Calculated properties

## Nb-Sn compound NbSn2 [P6422, No. 181]
vdW-DF-cx results
DOS within ~0.2 eV of EF: 0.575 states/eV per atom

## silver indium manganese telluride AgInMnTe2 [I-4m2, No. 119]
SevenNet-l3i5 (machine-learned potential) results
average volume per atom: 29.3 Å3/atom

## scandium gallium aluminum nitride Sc3GaAl3N7 [R3m, No. 160]
MS0 results
hole effective mass (harmonic mean over directions): 0.714 m0

## C26H12Br4FeO2S12 [C2/c, No. 15], +2% equibiaxial strain in (001)
r²SCAN+D3(BJ) results
maximum distance from H to its first-shell neighbors: 1.083 Å

## CoCN2 (cobalt carbodiimide) [P63/mmc, No. 194]
r²SCAN results
C33: 591.6 GPa
C44: 50.75 GPa
Poisson's ratio from the Hill-averaged bulk and shear moduli: 0.315
longitudinal acoustic velocity (polycrystalline average): 7.714 km/s
polycrystalline shear wave velocity: 4.010 km/s
θD from elastic constants: 646.0 K

## HfSe2 (hafnium diselenide) [Pa-3, No. 205]
r²SCAN+D3(BJ) results
formation energy from the elements: -1.26 eV atom⁻¹

## rubidium mercury phosphide RbHg4P3 [R-3m, No. 166]
MACE-MPA-0 (machine-learned potential) results
bulk modulus B: 33 GPa

## Pb2RuTaO6 [P4/mmm], at 10 GPa
HSE results
total magnetic moment per atom: 0.10 Bohr magnetons per atom

## Li2Lu2Pd2PbSi [R3m]
r²SCAN results
average volume per atom: 17.4 Å3/atom

## Zr-Ti-Cu-Ag compound Zr4Ti4CuAg3 [Cm, No. 8], +3% equibiaxial strain in (010)
DFT-LDA results
calculated band gap: 0.00 eV

## gadolinium nickel gallium germanide GdNiGa4Ge2 [R-3m, No. 166]
GGA-PBEsol results
formation energy from the elements: -0.42 eV atom⁻¹

## AgC2N3 (silver dicyanamide) [Cmcm, No. 63], +2% [001] uniaxial strain
GGA-PBEsol results
electron effective mass m*: 0.39 m0

## Re-W-Cr compound ReWCr10 [P-1, No. 2]
r²SCAN results
maximum distance from Re to its first-shell neighbors: 2.894 Å

## Al5N3As2 [I4/mmm, No. 139]
HSE results
DOS within ~0.2 eV of EF: 0.090 states/eV per atom

## strontium hafnium zirconium phosphide Sr2HfZrP4 [P-1, No. 2]
GGA-PBEsol results
average volume per atom: 21.8 Å3/atom

## magnesium lanthanum lutetium oxide MgLaLuO4 [Aem2, No. 39], under 2 GPa
SevenNet-l3i5+D3(BJ) (machine-learned potential) results
average volume per atom: 12.6 Å3/atom

## Ti-Ru-Zn compound Ti3RuZn2 [P4/mmm, No. 123], +3% [001] uniaxial strain
OFR2 results
DOS within ~0.2 eV of EF: 0.482 states/eV per atom

## Li2GeTe3 [Cm], Cm order
r²SCAN results
formation energy from the elements: -0.52 eV atom⁻¹

## Mg2PbCl6 [P-31m]
r²SCAN results
electron effective mass m*: 0.89 m0

## W3S2Te4 [P3m1], at 4.5 GPa
PET-MAD-S 1.6+D3(BJ) (machine-learned potential) results
average volume per atom: 21.2 Å3/atom

## gamma titanium aluminide
SCAN+rVV10 results
average volume per atom: 16.0 Å3/atom

## Li2TlGaSe4 [I-42m], +4.5% shear strain between [001] and [110]
vdW-DF2 results
calculated minimum direct band gap: 0.670 eV

## Ga7AsSb6 [I-4m2, No. 119]
DFT-LDA results
remark: doubtful: it includes the strain energy of another functional's geometry
formation energy from the elements: -0.13 eV atom⁻¹

## Ca3MgMo4O16 [C2]
GGA-PBEsol results
hole effective mass (harmonic mean over directions): 3.016 m0